Computed values

* HZO (HfZrO4) [Pc, no. 7], substitutional Co on the Hf site (CoHf), polar orthorhombic phase, Hf and Zr in alternate (001) planes, charge -1, spin 2, about C1 symmetry, nucleus: Co with 6 O at 1.86 to 2.22 Å, part of the defect and with the most spin: hybrid DFT (HSE06) (remark: not checked against measurements) ⁵⁹Co nuclear quadrupole coupling constant 184 MHz, electric field gradient asymmetry parameter 0.17